DFT results

We ran rev-vdW-DF2 on arsenic adatom on a free-standing trigonal-prismatic (2H) MoS2 monolayer and found that its equilibrium charge state at midgap is 0.00 e.
We ran DD-r2SCAN on the Sr_Hf-Ti_Hf complex in baddeleyite-type hafnia (in its lowest form at each charge) (remark: not checked against measurements) and found that its relaxation volume in charge state -2 with the Fermi level at the valence band maximum is 13.1 Å3, its relaxation volume in charge state -2 with the Fermi level at the conduction band minimum is 10.6 Å3, its change in formation energy per unit tensile biaxial strain in the (001) plane for charge state -2 with the Fermi level at the valence band maximum is -178 meV/% and its dE^f/dε under [100] uniaxial tension, charge state -2, E_F = E_V is -153 meV/%.